Calculations on the (100) surface of K2PtH4 (P42/mnm) (13.9 Å film) with DFT-r2SCAN yield a calculated band gap of 3.4 eV. Calculations on ZnS (P3m1) with M08-SO yield a calculated largest spacing between adjacent energy levels near the Fermi level of 5.244 eV and a calculated highest occupied to lowest unoccupied eigenvalue gap of 5.244 eV. As measured, ZnS (phase not stated) has a band gap of 3.7 eV (0 K). With DFT-r2SCAN, we obtain for a vanadium-for-Sc substitution in wolframite-type TaScO4 (P2/c, #13) (1 of 4 replaced) a M_tot per cell of 2 μ_B and a largest local magnetic moment (spin contribution) of 1.654 μ_B. Calculations on a nanosheet of rhombohedral ZrSHCl (R3m, #160) (1L) with rev-vdW-DF2 (remark: doubtful) yield an ionisation energy of 6.9 eV. With DFT (LDA), we obtain for a neutral Ge_S center (site 3 of 3) in a sheet of InGeS3 (cell size N_atoms = 30) (remark: doubtful) an ionisation energy of 5.3 eV. With DFT-HSE06, we obtain for tetragonal NiZrSi (I4/mmm, #139) a calculated band gap of 0.0 eV. With DFT-PBEsol, we obtain for tetragonal Sn2Ba2S5O (I4/mmm, #139) (remark: doubtful: the cell and its end members may not have kept one structure) a mixing energy relative to BaSnO3 and BaSnS3 in the Pm-3m structure of 32.41 meV/atom. Calculations on Sn substituting for Ge (4-fold site) in La2Rh4ZnGe3 (C222) (1 in 9) with r2SCAN+SOC (remark: doubtful: it includes the strain energy of another functional's geometry) yield a substitutional energy of 0.2 eV. With DFT-r2SCAN, we obtain for an Ag_Bi center in tetragonal BiInAu4Sb2 (I4/mmm, #139) (1 of 4 replaced) an electronic density of states near the Fermi level (within about 0.4 eV) of 0.458 states/eV per atom. Calculations on P substituting for Te in Y2TeS (R3m) (1 in 13) with DFT-HSE06 (remark: doubtful: the average over energy may be far from the value at the Fermi level itself, and can even change the other way) yield an electronic density of states near the Fermi level (within about 0.4 eV) of 0.166 states/eV per atom. With DFT-HSE06, we obtain for the (001) face of monoclinic NbLuO4 (C2/m, #12) (20.2 Å thick film) a surface energy σ of 1.1 J m-2. Calculations on the (10-11) face of β-ThSi2 (10.7 Å thick film) with r2SCAN+SOC yield a surface energy σ of 1.0 J m-2.